Calculated properties

rhombohedral WMn₃O₆ [R3] | r2SCAN+U | one-dimensional rms displacement of Mn atoms at 0 K: 0.045 Å | one-dimensional rms displacement of W atoms at 0 K: 0.028 Å | one-dimensional rms displacement of O atoms at 0 K: 0.057 Å
monoclinic Ag₂BaSiSe₂S₂ [C2] | r2SCAN+rVV10 | one-dimensional rms displacement of Ag atoms at 0 K: 0.056 Å | one-dimensional rms displacement of Ba atoms at 0 K: 0.042 Å | one-dimensional rms displacement of Si atoms at 0 K: 0.049 Å | one-dimensional rms displacement of Se atoms at 0 K: 0.045 Å | one-dimensional rms displacement of S atoms at 0 K: 0.055 Å
monoclinic SbB₃O₆ [C2] | DFT (r2SCAN) | one-dimensional rms displacement of Sb atoms at 0 K: 0.035 Å | one-dimensional rms displacement of B atoms at 0 K: 0.052 Å | one-dimensional rms displacement of O atoms at 0 K: 0.058 Å
rhombohedral Li₃VO₄·6H₂O [R3] | DFT (r2SCAN) | one-dimensional rms displacement of Li atoms at 0 K: 0.089 Å | one-dimensional rms displacement of V atoms at 0 K: 0.045 Å | one-dimensional rms displacement of O atoms at 0 K: 0.071 Å | one-dimensional rms displacement of H atoms at 0 K: 0.130 Å
cubic Mo₂MgO₄ [Fd3̄m] | r2SCAN+U | one-dimensional rms displacement of Mg atoms at 0 K: 0.049 Å | one-dimensional rms displacement of Mo atoms at 0 K: 0.033 Å | one-dimensional rms displacement of O atoms at 0 K: 0.053 Å
tetragonal ordered Mg₀.₅Hg₀.₅Te [P4̄m2] | r2SCAN+rVV10 | one-dimensional rms displacement of Mg atoms at 0 K: 0.065 Å | one-dimensional rms displacement of Hg atoms at 0 K: 0.048 Å | one-dimensional rms displacement of Te atoms at 0 K: 0.044 Å
GeAsP [C2] | r2SCAN+rVV10 | one-dimensional rms displacement of Ge atoms at 0 K: 0.042 Å | one-dimensional rms displacement of As atoms at 0 K: 0.044 Å | one-dimensional rms displacement of P atoms at 0 K: 0.051 Å
monoclinic Li₂SeO₄·H₂O [P2₁] | DFT (r2SCAN) | one-dimensional rms displacement of H atoms at 0 K: 0.158 Å
cubic Mn₄P₆N₁₂S [I4̄3m] | DFT (r2SCAN) | one-dimensional rms displacement of Mn atoms at 0 K: 0.044 Å | one-dimensional rms displacement of P atoms at 0 K: 0.037 Å | one-dimensional rms displacement of N atoms at 0 K: 0.051 Å | one-dimensional rms displacement of S atoms at 0 K: 0.050 Å
trigonal CrBaAsO₆ [P312] | r2SCAN+U | one-dimensional rms displacement of Ba atoms at 0 K: 0.039 Å | one-dimensional rms displacement of Cr atoms at 0 K: 0.038 Å | one-dimensional rms displacement of As atoms at 0 K: 0.036 Å | one-dimensional rms displacement of O atoms at 0 K: 0.057 Å
trigonal TiSrTeO₆ [P312] | DFT (r2SCAN) | one-dimensional rms displacement of Sr atoms at 0 K: 0.042 Å | one-dimensional rms displacement of Ti atoms at 0 K: 0.041 Å | one-dimensional rms displacement of Te atoms at 0 K: 0.031 Å | one-dimensional rms displacement of O atoms at 0 K: 0.056 Å
monoclinic AlCl₃ [C2/m] | r2SCAN+rVV10 | one-dimensional rms displacement of Al atoms at 0 K: 0.053 Å | one-dimensional rms displacement of Cl atoms at 0 K: 0.055 Å
orthorhombic Hg₂AgBS₄ [Pmn2₁] | DFT (r2SCAN) | one-dimensional rms displacement of Ag atoms at 0 K: 0.056 Å | one-dimensional rms displacement of Hg atoms at 0 K: 0.047 Å | one-dimensional rms displacement of B atoms at 0 K: 0.060 Å | one-dimensional rms displacement of S atoms at 0 K: 0.052 Å
wurtz-kesterite SnZnLi₂S₄ | DFT (r2SCAN) | one-dimensional rms displacement of Li atoms at 0 K: 0.093 Å | one-dimensional rms displacement of Zn atoms at 0 K: 0.050 Å | one-dimensional rms displacement of Sn atoms at 0 K: 0.039 Å | one-dimensional rms displacement of S atoms at 0 K: 0.055 Å
monoclinic TiMn₂Se₄ [Cm] | DFT (r2SCAN) | one-dimensional rms displacement of Mn atoms at 0 K: 0.052 Å | one-dimensional rms displacement of Ti atoms at 0 K: 0.051 Å | one-dimensional rms displacement of Se atoms at 0 K: 0.043 Å
monoclinic CdCu₂SiSe₃S [Cm] | DFT (r2SCAN) | one-dimensional rms displacement of Cu atoms at 0 K: 0.055 Å | one-dimensional rms displacement of Cd atoms at 0 K: 0.046 Å | one-dimensional rms displacement of Si atoms at 0 K: 0.048 Å | one-dimensional rms displacement of Se atoms at 0 K: 0.043 Å | one-dimensional rms displacement of S atoms at 0 K: 0.051 Å
Cu2ZnIn2S5 [Cm] | DFT (r2SCAN) | one-dimensional rms displacement of Cu atoms at 0 K: 0.055 Å | one-dimensional rms displacement of Zn atoms at 0 K: 0.049 Å | one-dimensional rms displacement of In atoms at 0 K: 0.041 Å | one-dimensional rms displacement of S atoms at 0 K: 0.051 Å
tetragonal SnPtO₄ [I4₁md] | DFT (r2SCAN) | one-dimensional rms displacement of Pt atoms at 0 K: 0.023 Å | one-dimensional rms displacement of Sn atoms at 0 K: 0.029 Å | one-dimensional rms displacement of O atoms at 0 K: 0.054 Å
MgV4O10 [Amm2] | r2SCAN+U | one-dimensional rms displacement of Mg atoms at 0 K: 0.055 Å | one-dimensional rms displacement of V atoms at 0 K: 0.040 Å | one-dimensional rms displacement of O atoms at 0 K: 0.064 Å
ZnIn2Te2S2 [P1] | r2SCAN+rVV10 | one-dimensional rms displacement of Zn atoms at 0 K: 0.050 Å | one-dimensional rms displacement of In atoms at 0 K: 0.043 Å | one-dimensional rms displacement of Te atoms at 0 K: 0.041 Å | one-dimensional rms displacement of S atoms at 0 K: 0.054 Å
Cu2ZnSnSe2S2 [Fmm2] | DFT (r2SCAN) | one-dimensional rms displacement of Cu atoms at 0 K: 0.054 Å | one-dimensional rms displacement of Zn atoms at 0 K: 0.049 Å | one-dimensional rms displacement of Sn atoms at 0 K: 0.038 Å | one-dimensional rms displacement of Se atoms at 0 K: 0.042 Å | one-dimensional rms displacement of S atoms at 0 K: 0.051 Å
rhombohedral LiSr₃Be₃B₃O₉F₄ [R3m] | DFT (r2SCAN) | one-dimensional rms displacement of Li atoms at 0 K: 0.086 Å | one-dimensional rms displacement of Sr atoms at 0 K: 0.042 Å | one-dimensional rms displacement of Be atoms at 0 K: 0.059 Å | one-dimensional rms displacement of B atoms at 0 K: 0.053 Å | one-dimensional rms displacement of O atoms at 0 K: 0.059 Å | one-dimensional rms displacement of F atoms at 0 K: 0.062 Å
monoclinic LiSbS₂ [C2/c] | DFT (r2SCAN) | one-dimensional rms displacement of Li atoms at 0 K: 0.128 Å | one-dimensional rms displacement of Sb atoms at 0 K: 0.044 Å | one-dimensional rms displacement of S atoms at 0 K: 0.063 Å
tetragonal CrDyO₄ [I4₁22] | r2SCAN+U | one-dimensional rms displacement of Dy atoms at 0 K: 0.031 Å | one-dimensional rms displacement of Cr atoms at 0 K: 0.036 Å | one-dimensional rms displacement of O atoms at 0 K: 0.060 Å
monoclinic NiCrO₄·H₂O [C2/c] | r2SCAN+U | one-dimensional rms displacement of Ni atoms at 0 K: 0.043 Å | one-dimensional rms displacement of Cr atoms at 0 K: 0.040 Å | one-dimensional rms displacement of O atoms at 0 K: 0.063 Å | one-dimensional rms displacement of H atoms at 0 K: 0.131 Å
Sr3V2O3S4 [P63] | DFT (r2SCAN) | one-dimensional rms displacement of Sr atoms at 0 K: 0.046 Å | one-dimensional rms displacement of V atoms at 0 K: 0.043 Å | one-dimensional rms displacement of O atoms at 0 K: 0.065 Å | one-dimensional rms displacement of S atoms at 0 K: 0.055 Å
monoclinic In₂ZnTe₂Se₂ [C2] | r2SCAN+rVV10 | one-dimensional rms displacement of Zn atoms at 0 K: 0.051 Å | one-dimensional rms displacement of In atoms at 0 K: 0.043 Å | one-dimensional rms displacement of Te atoms at 0 K: 0.041 Å | one-dimensional rms displacement of Se atoms at 0 K: 0.046 Å
triclinic InPSe₃S [P1] | r2SCAN+rVV10 | one-dimensional rms displacement of In atoms at 0 K: 0.043 Å | one-dimensional rms displacement of P atoms at 0 K: 0.048 Å | one-dimensional rms displacement of Se atoms at 0 K: 0.049 Å | one-dimensional rms displacement of S atoms at 0 K: 0.058 Å
monoclinic NH₄NaPO₃F·H₂O [Pc] | r2SCAN+rVV10 | one-dimensional rms displacement of Na atoms at 0 K: 0.068 Å | one-dimensional rms displacement of P atoms at 0 K: 0.048 Å | one-dimensional rms displacement of O atoms at 0 K: 0.071 Å | one-dimensional rms displacement of N atoms at 0 K: 0.075 Å | one-dimensional rms displacement of H atoms at 0 K: 0.141 Å | one-dimensional rms displacement of F atoms at 0 K: 0.073 Å
tetragonal MnMg₄Te₅ [I4̄] | r2SCAN+rVV10 | one-dimensional rms displacement of Mg atoms at 0 K: 0.064 Å | one-dimensional rms displacement of Mn atoms at 0 K: 0.053 Å | one-dimensional rms displacement of Te atoms at 0 K: 0.044 Å
trigonal KNaTeO₃·3H₂O [P31c] | DFT (r2SCAN) | one-dimensional rms displacement of K atoms at 0 K: 0.064 Å | one-dimensional rms displacement of Na atoms at 0 K: 0.068 Å | one-dimensional rms displacement of H atoms at 0 K: 0.134 Å | one-dimensional rms displacement of Te atoms at 0 K: 0.040 Å | one-dimensional rms displacement of O atoms at 0 K: 0.073 Å
monoclinic SnHgAg₂SeS₃ [Cm] | r2SCAN+rVV10 | one-dimensional rms displacement of Ag atoms at 0 K: 0.063 Å | one-dimensional rms displacement of Hg atoms at 0 K: 0.050 Å | one-dimensional rms displacement of Sn atoms at 0 K: 0.041 Å | one-dimensional rms displacement of Se atoms at 0 K: 0.051 Å | one-dimensional rms displacement of S atoms at 0 K: 0.057 Å